Simulation summary

[DFT (r2SCAN)] CaPbSn2O6 in Pmm2, #25: electron band mass = 0.28 m_0
[DFT-LDA] CsSrCO3F in P-6m2, #187, (11-20) plane strained biaxially by -3%, remaining dimensions unchanged: electron band mass = 0.48 m_0
[DFT (r2SCAN)] HfS2 in P-3m1, #164, lattice fixed to that of HfSe2: electron band mass = 0.77 m_0
[DFT (PBEsol)] SrCaLa2Ag2S6 in Pm, #6: electron band mass = 0.48 m_0
[optB88-vdW] C5H13Cl3N2Cd in P21, #4: electron band mass = 1.30 m_0
[DFT-LDA] Si6H16O4P2 in P-1, #2: electron band mass = 0.64 m_0
[DFT (PBEsol)] hexagonal LiO in P63/mmc, -4.5% biaxial strain in the (10-10) plane: electron band mass = 1.00 m_0
[mTASK] Pb3CdSSe3 in Imm2, #44, uniaxial [100] strain of +2%, laterally clamped: electron band mass = 0.36 m_0
[PBEsol+D3(BJ)] chalcopyrite MgSiP2 in I-42d, +1% uniaxial strain along [100]: electron band mass = 0.34 m_0
[TASK] Cs2ZnI4 in P21/m (remark: doubtful): electron band mass = 0.78 m_0
[vdW-DF3-opt2] C12H10Cl2ZnN2O4 in P-1, #2: electron band mass = 2.39 m_0
[DFT (r2SCAN)] M'-LuTaO4 in P2/c, #13, (100) biaxial strain, ε = +1%: electron band mass = 2.04 m_0
[optB88-vdW] Cs2RbIrF6 in I4/m, #87 (remark: doubtful): electron band mass = 1.56 m_0
[r2SCAN+rVV10] C5H8F4N2O in C2/c, #15, (001) plane strained biaxially by +1.5%, remaining dimensions unchanged (remark: doubtful): electron band mass = 2.71 m_0
[DFT (PBEsol)] K2PtF6 in P-3m1, #164 (remark: doubtful): electron band mass = 3.03 m_0
[DFT (PBEsol)] KAuCdSe2 in P2/c, #13: electron band mass = 0.33 m_0